DFT results

At the BEEF-vdW level, a neutral palladium interstitial in Pd3S8 in R-3, #148 (supercell size: 33 atoms, chemical potential limit: S-rich) (remark: doubtful: it includes the strain energy of another functional's geometry) shows a defect formation energy of 0.20 eV. According to MS1, a neutral tantalum-site vacancy (13-fold site) in Ta3Ni2 in I4/mmm, #139 (supercell size: 25 atoms, chemical potential limit: Ta-rich) (remark: doubtful: it includes the strain energy of another functional's geometry) has a defect formation energy of 3.66 eV. At the GGA-PBEsol level, a neutral nickel-on-copper antisite in Ni3CuAl4 in Pmmm, #47 (32-atom simulation cell, with respect to the elemental phases) shows a defect formation energy of -0.88 eV. According to MACE-MPA-0 (machine-learned potential), a neutral H interstitial in CaPdSeO6 in P312 (27-atom cell, from the pure elements) has a defect formation energy of -1.19 eV. At the MACE-MPA-0 (machine-learned potential) level, a neutral platinum-site vacancy in Sc2Pt2In in P4/mbm, #127 (30-atom simulation cell, with respect to the elemental phases) shows a defect formation energy of 2.07 eV. According to OFR2, a neutral P-on-Ga antisite in InGaPSb in I212121 (32-atom cell, from the pure elements) (remark: doubtful: it includes the strain energy of another functional's geometry) has a defect formation energy of 2.10 eV. According to vdW-DF, a neutral gallium-on-scandium antisite (site 1 of 2) in Sc3Ga3Al2N8 in P-4, #81 (32-atom simulation cell, with respect to the elemental phases) (remark: doubtful: it includes the strain energy of another functional's geometry) has a defect formation energy of 2.32 eV. At the r2SCAN+rVV10 level, a neutral O vacancy in Pb3TeO4I2 in C2 (30-atom cell, from the pure elements) shows a defect formation energy of 3.22 eV. According to MS1, a neutral Au-on-La antisite in CaLaAuSn in F-43m (32-atom cell, from the pure elements) (remark: doubtful: it includes the strain energy of another functional's geometry) has a defect formation energy of 2.19 eV. According to r2SCAN+D3(BJ)-ATM+SOC, a neutral gallium-site vacancy (next to 1 As and 3 P) in Ga5NP2As2 in Imm2, #44 (30-atom simulation cell, with respect to the elemental phases) (remark: doubtful: it includes the strain energy of another functional's geometry) has a defect formation energy of 3.61 eV. At the SevenNet-l3i5 (machine-learned potential) level, a neutral antimony-site vacancy (next to 4 In) in In2Al3As3Sb2 in Imm2, #44 (50-atom simulation cell, with respect to the elemental phases) shows a defect formation energy of 0.62 eV. According to PET-OMat-S (machine-learned potential), a neutral phosphorus-site vacancy (site 3 of 3) in Ga5AlP3Sb3 in Pmm2, #25 (24-atom simulation cell, with respect to the elemental phases) has a defect formation energy of 2.88 eV. According to r2SCAN+SOC, a neutral gold-on-aluminum antisite in Hf3Au2CuAl3 in P31m, #157 (27-atom simulation cell, with respect to the elemental phases) (remark: doubtful: it includes the strain energy of another functional's geometry) has a defect formation energy of -0.19 eV. According to SOGGA, a neutral tantalum-site vacancy (site 3 of 3) in Ta3WS7Se in Cm, #8 (36-atom simulation cell, with respect to the elemental phases) (remark: doubtful: it includes the strain energy of another functional's geometry) has a defect formation energy of 6.15 eV. According to r2SCAN+SOC, a neutral Ti-on-V antisite in TiV4Mo3 in P4/mmm (32-atom cell, from the pure elements) (remark: doubtful: it includes the strain energy of another functional's geometry) has a defect formation energy of 0.19 eV. At the r²SCAN level, a neutral chlorine-site vacancy in Mn2SCl2 in C2/m, #12 (30-atom simulation cell, with respect to the elemental phases) (remark: doubtful: it includes the strain energy of another functional's geometry) shows a defect formation energy of 4.28 eV. According to GGA-PBEsol, a neutral I-on-Pt antisite in a sheet of AcPtI (24-atom cell, from the pure elements) has a defect formation energy of 0.79 eV. At the r²SCAN level, a neutral arsenic-on-hafnium antisite in YHfCoAs2 in P63mc, #186 (30-atom simulation cell, with respect to the elemental phases) shows a defect formation energy of 3.08 eV. At the PET-MAD-S 1.6 (machine-learned potential) level, a neutral antimony-on-nitrogen antisite in Ga4NP2Sb in P3m1, #156 (32-atom simulation cell, with respect to the elemental phases) shows a defect formation energy of -0.52 eV. At the GGA-PBEsol level, a neutral zirconium-on-yttrium antisite in Y2ZrZn3 in P-3m1, #164 (36-atom simulation cell, with respect to the elemental phases) shows a defect formation energy of 0.14 eV. According to r2SCAN+D3(BJ), a neutral sulfur-site vacancy (site 1 of 4) in TaNb2MoS8 in Pmm2, #25 (24-atom simulation cell, with respect to the elemental phases) has a defect formation energy of 3.31 eV. At the MACE-MPA-0 (machine-learned potential) level, a neutral O vacancy (site 1 of 2) in MgIn2GeO6 in R3 (40-atom cell, from the pure elements) shows a defect formation energy of 4.68 eV. According to PET-OMat-S (machine-learned potential), a neutral indium-site vacancy (site 4 of 4) in In4Ga4As7Sb in Pm, #6 (32-atom simulation cell, with respect to the elemental phases) has a defect formation energy of 2.85 eV. According to MACE-MPA-0 (machine-learned potential), a neutral Ba vacancy in Ba2MgAl7 in P-4m2 (30-atom cell, from the pure elements) has a defect formation energy of 3.07 eV. At the GGA-PBEsol level, a neutral gallium-on-arsenic antisite (next to 1 Al and 3 Ga) in Ga2Al4As3Sb3 in P3m1, #156 (48-atom simulation cell, with respect to the elemental phases) shows a defect formation energy of 1.99 eV. At the GGA-PBEsol level, a neutral lead-site vacancy (site 2 of 4) in Mg3Pb5S8 in Amm2, #38 (32-atom simulation cell, with respect to the elemental phases) (remark: doubtful) shows a defect formation energy of 1.83 eV. According to PET-OMAD-S (machine-learned potential), a neutral phosphorus-site vacancy (next to 4 B) in AlB2P3 in Pmm2, #25 (48-atom simulation cell, with respect to the elemental phases) has a defect formation energy of 4.96 eV. At the r2SCAN+SOC level, a neutral arsenic-on-gallium antisite (site 3 of 3) in Ga3Al4P2As5 in R3m, #160 (56-atom simulation cell, with respect to the elemental phases) (remark: doubtful: it includes the strain energy of another functional's geometry) shows a defect formation energy of 2.45 eV. At the PET-OMat-S (machine-learned potential) level, a neutral cobalt-on-niobium antisite (next to 1 Co and 7 Mo) in Nb6Mo5Co in C2/m, #12 (24-atom simulation cell, with respect to the elemental phases) shows a defect formation energy of 1.41 eV. According to r²SCAN, a neutral calcium-site vacancy in Ca2Pt3CuAl4 in P-4m2, #115 (30-atom simulation cell, with respect to the elemental phases) has a defect formation energy of 3.28 eV. According to r²SCAN, a neutral iron-site vacancy in SrAcFeO4 in I4mm, #107 (35-atom simulation cell, with respect to the elemental phases) (remark: doubtful) has a defect formation energy of 3.25 eV. At the GGA-PBEsol level, a neutral gallium-on-phosphorus antisite (site 1 of 3) in In5GaP3As3 in Cm, #8 (36-atom simulation cell, with respect to the elemental phases) (remark: doubtful) shows a defect formation energy of 1.95 eV.